Computed values

formula; space group; case; theory; remark; vertical electron photoionization energy of the defect in charge state 0 [eV]
hexagonal La2O3; P-3m1; Ge on La's site, net spin 0 μB at charge +1 and 1 μB at charge 0; HISS; "one charge is never the lowest (negative U); such values missed their lab check"; 3.32